orthorhombic Ca6Hg5Tl [Immm] by r2SCAN+rVV10 => elongation of the Wulff shape 1, flatness of the equilibrium crystal habit 1.009, average surface energy of the equilibrium crystal shape 0.83 J/m^2, ΔEf (5 nm particle) -0.428 eV atom⁻¹, Wulff crystal sphericity 0.93
SrAg2Se2 [P-3m1] by DFT (r2SCAN) => E_form -1.03 eV atom⁻¹
rhombohedral MgMnTi2O6 [R3], (11-20)-oriented surface, on: cation by r2SCAN+U => adsorption energy of CO at a cation site -0.57 eV
tetragonal Tb5Zn4Tl [P4/mmm], (105)-oriented surface by DFT (r2SCAN) => electron work function 3.59 eV